At the PBEsol level, NiGe (I4_1/amd) shows a ρ of 8.669 g/cm^3, an average nearest-neighbour interatomic distance of 2.518 angstrom, a lattice constant a of 3.561 angstrom, a c-axis lattice parameter of 7.933 angstrom and an avg. NN distance at the Ge site (12 neighbors) of 2.616 angstrom.
According to r2SCAN, Pb2Zn2S3Se (R3m) has a ρ of 5.537 g/cm^3, an average nearest-neighbour interatomic distance of 2.526 angstrom, a lattice constant a of 3.984 angstrom, a c-axis lattice parameter of 47.16 angstrom and an avg. NN distance at the Pb site (4 neighbors) of 2.856 angstrom.
At the r2SCAN level, In2PBi (I-42d) shows a ρ of 6.204 g/cm^3, an average nearest-neighbour interatomic distance of 2.664 angstrom, a lattice constant a of 6.342 angstrom, a c-axis lattice parameter of 12.50 angstrom and an avg. distance from P to its 4 NNs of 2.586 angstrom.
At the PBEsol level, EuMg2Ag (Cmcm) shows a ρ of 5.232 g/cm^3, an average nearest-neighbour interatomic distance of 2.915 angstrom, a lattice constant a of 4.411 angstrom, a unit-cell parameter b of 10.69 angstrom, a c-axis lattice parameter of 8.301 angstrom and an avg. distance from Ag to its 9 NNs of 2.954 angstrom.
At the r2SCAN level, SrAg2Al2 (I4/mmm) shows a ρ of 5.311 g/cm^3, an average nearest-neighbour interatomic distance of 2.804 angstrom, a lattice constant a of 4.694 angstrom, a c-axis lattice parameter of 10.14 angstrom and an avg. NN distance at the Al site (5 neighbors) of 2.642 angstrom.
According to r2SCAN, LiLuC (F-43m) has a ρ of 7.632 g/cm^3, an average nearest-neighbour interatomic distance of 2.393 angstrom, a lattice constant a of 5.526 angstrom and an avg. NN distance at the Lu site (4 neighbors) of 2.393 angstrom.
At the PBEsol level, Fe2Pt (Fd-3m) shows a ρ of 13.80 g/cm^3, an average nearest-neighbour interatomic distance of 2.490 angstrom, a lattice constant a of 6.659 angstrom and an avg. NN distance at the Pt site (16 neighbors) of 2.792 angstrom.
According to HSE06, LuAgF4 (P4/mmm) has a ρ of 6.998 g/cm^3, an average nearest-neighbour interatomic distance of 2.314 angstrom, a lattice constant a of 3.787 angstrom, a c-axis lattice parameter of 5.938 angstrom and an avg. NN distance at the Lu site (8 neighbors) of 2.265 angstrom.
At the r2SCAN level, La2PtNiZn4 (Amm2) shows a ρ of 8.496 g/cm^3, an average nearest-neighbour interatomic distance of 2.605 angstrom, a lattice constant a of 7.538 angstrom, a unit-cell parameter b of 4.141 angstrom, a c-axis lattice parameter of 9.933 angstrom and an avg. NN distance at the Ni site (9 neighbors) of 2.683 angstrom.
According to r2SCAN, Mg3Cu2Se5 (R-3m) has a ρ of 5.167 g/cm^3, an average nearest-neighbour interatomic distance of 2.649 angstrom, a lattice constant a of 3.786 angstrom, a c-axis lattice parameter of 46.21 angstrom and an avg. NN distance at the Cu site (6 neighbors) of 2.613 angstrom.
According to r2SCAN, SnC5Si2 (I-4) has a ρ of 4.753 g/cm^3, an average nearest-neighbour interatomic distance of 1.767 angstrom, a lattice constant a of 4.348 angstrom, a c-axis lattice parameter of 8.681 angstrom and an avg. NN distance at the C site (4 neighbors) of 1.845 angstrom.
According to HSE06, Ga2AlAsS3 (Cm) has a ρ of 3.514 g/cm^3, an average nearest-neighbour interatomic distance of 2.278 angstrom, a lattice constant a of 12.85 angstrom, a unit-cell parameter b of 3.777 angstrom, a c-axis lattice parameter of 6.658 angstrom and a ∠(a, c) of the conventional cell of 99.14 degrees.